Relaxed structures from a DFT study of NiCl2 adsorbed on Al/Ni-terminated NiAl(110) precovered with 12.8 Al per nm²

They can include metastable forms and reference structures, such as a clean host or a free molecule. Learned potentials proposed many of the starting structures, and made any amorphous part.

A slab (Al44Cl2Ni33), relaxed in rev-vdW-DF2 with the first 32 atoms held:
79
Lattice="9.9787 0 0 -3.3262 9.408 0 0 0 25" pbc="T T F"
Ni 0 0 6
Al 2.495 0 6
Ni 4.989 0 6
Al 7.484 0 6
Al -0.832 2.352 6
Ni 1.663 2.352 6
Al 4.158 2.352 6
Ni 6.652 2.352 6
Ni -1.663 4.704 6
Al 0.832 4.704 6
Ni 3.326 4.704 6
Al 5.821 4.704 6
Al -2.495 7.056 6
Ni 0 7.056 6
Al 2.495 7.056 6
Ni 4.989 7.056 6
Al 0.832 1.176 8.037
Ni 3.326 1.176 8.037
Al 5.821 1.176 8.037
Ni 8.316 1.176 8.037
Ni 0 3.528 8.037
Al 2.495 3.528 8.037
Ni 4.989 3.528 8.037
Al 7.484 3.528 8.037
Al -0.832 5.88 8.037
Ni 1.663 5.88 8.037
Al 4.158 5.88 8.037
Ni 6.653 5.88 8.037
Ni -1.663 8.232 8.037
Al 0.832 8.232 8.037
Ni 3.326 8.232 8.037
Al 5.821 8.232 8.037
Al 9.122 2.33 10.023
Al 0.852 4.729 10.035
Al -2.481 7.062 10.033
Al -0.839 9.402 10.033
Ni 4.98 0.005 10.085
Ni 1.65 2.347 10.055
Ni 6.637 2.336 10.086
Al 4.16 2.358 10.085
Ni -1.647 4.715 10.058
Ni 3.341 4.712 10.078
Al 5.816 4.695 10.075
Ni 0.003 7.057 10.091
Al 2.509 7.07 10.077
Ni 4.994 7.052 10.077
Al 4.142 9.399 10.076
Ni 6.651 9.406 10.059
Ni -0.015 3.519 11.936
Ni 6.69 5.949 12.03
Ni -1.661 8.236 12.034
Ni 3.271 1.106 12.054
Al 0.803 1.169 12.146
Ni 8.28 1.206 12.059
Al 2.505 3.489 12.084
Al 7.445 3.575 12.072
Ni 1.715 5.864 12.052
Al 0.835 8.207 12.123
Al 5.828 8.267 12.088
Al 5.78 1.163 12.166
Ni 4.974 3.534 12.158
Al -0.815 5.88 12.204
Al 4.195 5.901 12.151
Ni 3.337 8.248 12.194
Al 9.04 2.569 13.99
Al 0.858 4.509 13.992
Al 7.405 7.198 14.117
Al -0.816 9.285 14.147
Al 3.895 2.152 14.158
Al 6.072 4.9 14.152
Al 2.383 7.186 14.211
Al 4.434 9.315 14.219
Al 6.469 2.327 14.645
Al 3.467 4.711 14.61
Al -0.159 6.691 15.187
Al 0.323 0.757 15.404
Ni 0.107 3.342 15.884
Cl -0.171 5.351 17.064
Cl 0.29 1.626 17.468

A slab (Al44Cl2Ni33), relaxed in rev-vdW-DF2 with the first 32 atoms held:
79
Lattice="9.9787 0 0 -3.3262 9.408 0 0 0 25" pbc="T T F"
Ni 0 0 6
Al 2.495 0 6
Ni 4.989 0 6
Al 7.484 0 6
Al -0.832 2.352 6
Ni 1.663 2.352 6
Al 4.158 2.352 6
Ni 6.652 2.352 6
Ni -1.663 4.704 6
Al 0.832 4.704 6
Ni 3.326 4.704 6
Al 5.821 4.704 6
Al -2.495 7.056 6
Ni 0 7.056 6
Al 2.495 7.056 6
Ni 4.989 7.056 6
Al 0.832 1.176 8.037
Ni 3.326 1.176 8.037
Al 5.821 1.176 8.037
Ni 8.316 1.176 8.037
Ni 0 3.528 8.037
Al 2.495 3.528 8.037
Ni 4.989 3.528 8.037
Al 7.484 3.528 8.037
Al -0.832 5.88 8.037
Ni 1.663 5.88 8.037
Al 4.158 5.88 8.037
Ni 6.653 5.88 8.037
Ni -1.663 8.232 8.037
Al 0.832 8.232 8.037
Ni 3.326 8.232 8.037
Al 5.821 8.232 8.037
Al 7.483 0.009 10.044
Al 9.138 2.351 10.044
Al 0.841 4.706 10.044
Al 2.496 7.047 10.044
Al -2.492 7.06 10.037
Al -0.834 9.404 10.037
Ni 1.659 2.342 10.076
Al 4.161 2.357 10.089
Ni 6.647 2.356 10.089
Ni -1.659 4.714 10.076
Ni 3.331 4.701 10.091
Al 5.818 4.699 10.089
Ni -0.003 7.058 10.056
Ni 4.997 7.063 10.075
Ni -3.323 9.406 10.056
Ni 1.655 9.401 10.076
Ni 8.236 1.232 12.028
Ni 0 3.528 12.035
Ni 1.743 5.824 12.03
Ni -1.664 8.232 12.03
Ni 3.327 8.233 12.034
Ni 3.275 1.103 12.086
Al 0.786 1.157 12.123
Al 5.776 1.158 12.132
Al 2.492 3.479 12.131
Al 7.486 3.577 12.132
Al -0.786 5.9 12.122
Al 4.204 5.9 12.131
Ni 6.705 5.954 12.086
Al 0.828 8.183 12.121
Al 5.825 8.281 12.123
Ni 4.989 3.529 12.165
Al -0.71 2.388 14.09
Al 0.708 4.67 14.092
Al -2.476 7.082 14.115
Al 2.487 7.184 14.091
Al 4.168 9.282 14.092
Al -0.848 9.382 14.112
Al 4.027 2.166 14.171
Al 5.954 4.891 14.172
Al 6.636 2.364 14.584
Al 3.344 4.692 14.579
Al 9.822 0.115 15.258
Al 0.16 6.945 15.258
Ni -1.66 8.235 16.012
Cl -0.182 7.198 17.463
Cl -3.12 9.295 17.463
